Calculated properties

r²SCAN+rVV10 run on (-111) facet of monoclinic HfO2 bearing 2.3 terminal and 2.3 bridging hydroxyl (OH) groups per square nanometer, tricarbonyl(trimethylenemethane)ruthenium adsorbed, 1.31 nm² supercell finished: Δμz of the cell on adsorption, with z along the outward normal and positive meaning positive end outward = 0.49 e Å, zero-point energy correction to the adsorption energy = 0.03 eV, ΔS_ads^harm at 250 °C, 1 bar = -189 J/(mol K)
transition-state theory on r²SCAN+rVV10 run on TiN(111) + 1 ML O (next-layer N sites) + 1/3 ML H (on O), reaction O-H* + Ru(C6H6)(chd) → O-Ru(C6H6)(chd·H)* (Ru(C6H6)(chd) = (benzene)(1,3-cyclohexadiene)ruthenium), 0.93 nm² supercell, gas pressure 10 Pa (remark: this method missed its lab check on sticking probabilities; a lower path may exist; the saddle may be that of another motion) finished: Arrhenius activation energy Ea with the adsorbed state as initial state, T = 250 °C = 1.58 eV, log10 of the forward prefactor in s⁻¹ at 250 °C, with the adsorbed state as the initial state = 13.3, lg(k/s⁻¹) for the reaction starting from the adsorbed state, 250 °C = -1.9, log10 kr (reverse reaction, kr in s⁻¹) at 250 °C = 3.1, log10 of the one-way (forward) rate per site in s⁻¹ at 250 °C, with no reverse reaction = -7.1